Computed values

Task: estimate the HSE06 result for TaNiGe(001) (space group Pnma, orthorhombic) (7.1 Å thick layer) (remark: doubtful: it includes the strain energy of another functional's geometry).
Answer: E$_{surf}$ 2.71 J/m2

Q: What does PBEsol give for IrSb$_{2}$(010) (space group P2$_{1}$/c, monoclinic) (9.8 Å thick layer)?
A: The E$_{surf}$ is 1.27 J/m2.